With r²SCAN+D3(BJ), we obtain for monoclinic C2H5F6N2As (P2_1/c, #14) a mean distance from the As site to its 6 nearest neighbours of 1.740 Å.